First-principles data

We ran PBEsol on HSE06 geometries on interstitial O next to interstitial O in bixbyite In2O3 in Ia-3 (charge +1, spin 1/2, about C1 symmetry, nucleus: In with 5 O at 2.06 to 2.20 Å, 3.02 Å from the atom with the most spin) (remark: the isotropic part lacks core polarization) and found that its A_iso(¹¹⁵In) is -33.2 MHz and its anisotropic ¹¹⁵In hyperfine interaction constant b (A∥ = a + 2b) is 3.24 MHz.
We ran PBEsol on HSE06 geometries on the complex formed by a H interstitial defect and interstitial O in InGaZnO4 in P2/m, no. 10 (Ga and Zn ordered in rows, charge 0, spin 1/2, about C1 symmetry, nucleus: In with 6 O at 2.16 to 2.24 Å, 5.07 Å from the atom with the most spin) (remark: this charge is never the stable one; the isotropic part lacks core polarization) and found that its A_iso(¹¹⁵In) is -6.42 MHz and its anisotropic ¹¹⁵In hyperfine interaction constant b (A∥ = a + 2b) is -0.15 MHz.